{"compound": "GaN", "space_group": "P6_3mc, No. 186", "system": "substitutional Al on the Ga site at a mixed-type threading dislocation with b = a + c, b = (1/3)⟨11-23⟩, u = [0001], gliding on (1-100), lowest-energy core of those found, linear defect density 1/(10.4 Å)", "method": "r²SCAN", "nearest-neighbour distance of Al in the bulk, charge state 0 [Å]": 1.89, "Löwdin atomic charge on Al in the bulk (q = 0) [e]": 1.11, "ΔV_rel (bulk, q = 0) [Å³]": -2.0}
{"compound": "Al dissolved interstitially in a-SiCN:H with 21% H", "system": "total cell charge +3, mean over cells of the lowest-energy site", "method": "r²SCAN", "remark": "this method missed its lab check; the glass is a bond-switching model; the guest binds to a flaw of the glass in some cells", "separation of the aluminum atom from its closest neighbor [Å]": 1.81}
{"compound": "extra aluminum atom in fluorosilicate glass (SiOF) with F content of 7%", "system": "total cell charge +1, mean over cells of the lowest-energy site", "method": "r²SCAN", "remark": "this method missed its lab check; the glass is a bond-switching model", "separation of the aluminum atom from its closest neighbor [Å]": 1.67}
{"compound": "CSi", "space_group": "P6_3mc, No. 186", "system": "Al_Si at the Si core of the basal-plane 90° Shockley partial dislocation, 4H polytype, Burgers vector 1/3⟨1-100⟩, line along ⟨11-20⟩, glide plane (0001), core structure: glide set, with the double-period reconstruction, one defect per 12.3 Å of line", "method": "r²SCAN", "nearest-neighbour distance of Al in the bulk, charge state -1 [Å]": 1.97, "Löwdin atomic charge on Al in the bulk (q = -1) [e]": 0.83}
{"compound": "Al interstitial in a-HfO2", "system": "total cell charge +3, mean over cells of the lowest-energy site", "method": "r²SCAN", "remark": "this method missed its lab check; a learned potential made the glass", "separation of the aluminum atom from its closest neighbor [Å]": 1.81}
{"compound": "Al interstitial in a-SiOCN with 11% H", "system": "total cell charge 0, mean over cells of the lowest-energy site", "method": "r²SCAN", "remark": "this method missed its lab check; the glass is a bond-switching model", "separation of the aluminum atom from its closest neighbor [Å]": 1.63}
{"compound": "Al interstitial in a-La2Si2O7", "system": "total cell charge +1, mean over cells of the lowest-energy site", "method": "r²SCAN", "remark": "this method missed its lab check; a learned potential made the glass", "separation of the aluminum atom from its closest neighbor [Å]": 1.81}
{"compound": "additional Al atom dissolved in a-SiC:H (42% H)", "system": "total cell charge 0, mean over cells of the lowest-energy site", "method": "r²SCAN", "remark": "this method missed its lab check; the glass is a bond-switching model", "separation of the aluminum atom from its closest neighbor [Å]": 1.83}
{"compound": "Ru", "space_group": "P6_3/mmc, No. 194", "system": "Al substituting for Ru at the basal ⟨a⟩ edge dislocation, Burgers vector b = 1/3⟨11-20⟩, dislocation line ∥ ⟨1-100⟩, glide plane (0001), defect spacing along the line 9.3 Å", "method": "GGA-PBEsol", "shortest interatomic distance to Al at the core [Å]": 2.51, "Löwdin charge on Al at the dislocation core [e]": -0.52, "separation between the most favourable binding site and the centre of the dislocation core [Å]": 2.2, "excess Voronoi volume of its most stable site in the clean dislocation core [%]": 11.2}
{"compound": "added aluminum atom in amorphous SiOₓ at x = 1.5", "system": "total cell charge +2, mean over cells of the lowest-energy site", "method": "r²SCAN", "remark": "this method missed its lab check; the glass is a bond-switching model; charge or spin leaves the guest in some cells", "separation of the aluminum atom from its closest neighbor [Å]": 1.68}
{"compound": "added aluminum atom in amorphous SiO2 with OH/Si = 1/6", "system": "total cell charge +2, mean over cells of the lowest-energy site", "method": "r²SCAN", "remark": "this method missed its lab check; the glass is a bond-switching model", "separation of the aluminum atom from its closest neighbor [Å]": 1.81}
{"compound": "Rh", "space_group": "Fm-3m, No. 225", "system": "substitutional Al (Rh site) at the 1/2⟨110⟩ dislocation of edge character, dislocation with b = 1/2⟨110⟩ lying along ⟨112⟩ in the (111) slip plane, defect–image distance 9.3 Å along the line", "method": "GGA-PBEsol", "shortest interatomic distance to Al at the core [Å]": 2.49, "Löwdin charge on Al at the dislocation core [e]": -0.45, "separation between the most favourable binding site and the centre of the dislocation core [Å]": 2.9, "excess Voronoi volume of its most stable site in the clean dislocation core [%]": -2.1}
{"compound": "Al interstitial in a-LaAlO3", "system": "total cell charge +1, mean over cells of the lowest-energy site", "method": "r²SCAN", "remark": "this method missed its lab check; a learned potential made the glass", "separation of the aluminum atom from its closest neighbor [Å]": 1.75}
{"compound": "interstitial Al atom in densified a-SiO2", "system": "total cell charge +3, mean over cells of the lowest-energy site", "method": "r²SCAN", "remark": "this method missed its lab check; the glass is a bond-switching model", "separation of the aluminum atom from its closest neighbor [Å]": 1.76}
{"compound": "W", "space_group": "Im-3m", "system": "Al on W's site at the 1/2⟨111⟩ screw dislocation, Burgers vector 1/2⟨111⟩, line along ⟨111⟩, one defect per 8.2 Å of line", "method": "GGA-PBEsol", "nearest-neighbor distance of Al in the bulk [Å]": 2.75, "net charge on the aluminum atom from Löwdin population analysis, in the bulk [e]": -0.57}